First-principles data

crystal, system, functional, remark, C_Q(⁷¹Ga) [MHz], quadrupolar asymmetry parameter η_Q
amorphous InGaZnO4 (cooled at 270 K/ps), "Ga atom (bonded to 4 O; 3.92 Å from the defect) at an O vacancy (charge 0; the missing O was bonded to 2 In and 1 Ga; nearest metals Ga at 1.1 Å, In at 2.0 Å, In at 3.0 Å, Zn at 3.2 Å and In at 3.6 Å)", r²SCAN, "such values missed their lab check; a learned potential made the glass; includes a lasting rearrangement of the glass; the sign means little, as η is near 1", 17.6, 0.93